Calculated properties

DFT (r2SCAN) gives Ni5Ir3 (Cmmm) a ΘCW of 153 K. DFT (r2SCAN) predicts that N1 S4 Y5 (I4/mmm) has a Re εr at 633 nm wavelength of -5.3 and an imaginary part of the relative permittivity at 633 nm of 3.4. hybrid DFT (HSE06) gives Fe2 O6 Sc1 Ti1 (R3) a maximum absolute site-projected moment within Fe spheres of 4.00 Bohr magnetons. DFT (r2SCAN) gives As2 Ca2 Zn1 (Cmc2_1) a bulk modulus B of 52 GPa. DFT (r2SCAN) gives Co1 Ni9 Rh2 (P4/mmm) a C11 of 308 GPa, a C12 of 173 GPa, a C13 of 180 GPa, a C33 of 306 GPa, a C44 of 143 GPa and a C66 of 131 GPa. DFT (r2SCAN) predicts that Cu1 F4 Pb1 (I4/mcm) has a calculated smallest direct band-gap energy Eg,dir of 2.06 eV and a calculated band gap in the presence of spin-orbit coupling of 1.89 eV. DFT (r2SCAN) predicts that B1 Eu3 N3 (P4/mmm) has a volume per atom of 15.9 Å3/atom. DFT (r2SCAN) predicts that Cu3 Y2 Zn2 (C2/m) has a C46 of -3.9 GPa. r2SCAN+rVV10 gives Cl1 O3 Pb1 V1 (Pnma) an energy above hull (E_hull) of 0.0 meV per atom, a cohesive energy of 5.12 eV per atom, a density ρ of 6.08 g cm⁻³ and a formation energy with SOC of -2.080 eV per atom. DFT (r2SCAN) predicts that Ga1 O6 Ti1 V1 (P4_2nm) has an energy above hull (E_hull) of 78 meV per atom, a cohesive energy of 5.83 eV per atom and a density ρ of 4.88 g cm⁻³. DFT (r2SCAN) gives osmium-189 Mössbauer spectra of Ba2 Li1 N4 Os1 (P2_1/m) a δ(Os) relative to the ¹⁸⁹Ir source of -2.76 mm/s. r2SCAN+U gives Mg1 Ni2 O6 Sb1 (R3) a C15 of 37.9 GPa. r2SCAN shifted to the HSE06 gap gives Be1 F6 In1 K1 (P2_1/m) a static refractive index n(0) of 1.46, an electronic contribution to the dielectric constant of 2.14, a real refractive index (589 nm) of 1.47, a birefringence in the long-wavelength limit of 0.013, a birefringence value (Δn) at λ = 589 nm of 0.013 and a reciprocal dispersive power of 97. DFT (r2SCAN) gives Ag2 La1 Zn5 (Immm) a N_5d(EF) of La in states/(eV·La atom) of 1.15, a N_4f(EF) of La in states/(eV·La atom) of 0.13, a N_4d(EF) of Ag in states/(eV·Ag atom) of 0.047 and a N_3d(EF) of Zn in states/(eV·Zn atom) of 0.007. DFT (r2SCAN) predicts that K3TcO2(CN)4 (P-1) has a DOS effective mass md* of the conduction band of 16 m0, an effective density of states at the conduction band edge at 300 K of 1.6e+21 cm^-3, an energy distance from the lowest conduction band to the next of 0.00 eV, a valence-band hole effective mass of 27 m0, a hole density-of-states effective mass of 19 m0 and a NV (300 K) of 2.1e+21 cm^-3. r2SCAN shifted to the HSE06 gap + spin-orbit coupling gives Cs3 H6 Ir1 (Fm-3m) an E_onset (direct absorption, α = 10/μm) of 5.17 eV, an α_dir(589 nm) of 0.00 per μm and an ideal PCE at 0.5 μm absorber thickness (direct transitions only) of 0.0 %.